crystal & symmetry & case & method & electron band mass [m_e] \\
\hline
zinc-blende MgSe & F-43m & +1.12% shear strain between [001] and [110] & HISS+SOC & 0.21 \\
CaCl$_{2}$HgO$_{2}$Pb & Cm, #8 & - & WC & 0.67 \\
C$_{3}$Si$_{2}$ & C2/m, #12 & - & GLLB-SC & 0.59 \\
Cd3Zn3Se5Te & P3m1 & - & r2SCAN meta-GGA & 0.11 \\